Calculated properties

HSE03 predicts that the (100) surface of Rb2KOCl (space group Cmcm) (8.2 Å film) has an IP of 2.2 eV. r2SCAN gives the (10-10) facet of trigonal TiMn2O6 (titanium manganese oxide) (space group P-31m) (12.4 Å thick) (remark: not the ground state) an IP of 5.9 eV. r2SCAN predicts that the (0 1 0) monoclinic Mg2Zn3S4Se surface (space group Cm) (7.8 Å thick) has an IP of 6.4 eV. EV93 gives the (11-20) trigonal HgZn3S3Te surface (space group P3m1) (4.0 Å thick) an IP of 5.6 eV. r2SCAN predicts that an isolated sheet of monoclinic ZrSn2SSe5 (space group Cm) (2L) has an IP of 6.2 eV. HISS predicts that the (11-20) facet of trigonal YAgS2 (yttrium silver sulfide) (space group P3m1) (6.0 Å thick) has an IP of 5.9 eV. r2SCAN gives the (10-10) hexagonal CdZn2S2Se surface (space group P63mc) (10.3 Å thick) an IP of 6.0 eV. r2SCAN predicts that the (0 1 0) orthorhombic Ga5PAs3Sb surface (space group Imm2) (8.1 Å thick) has an IP of 4.9 eV.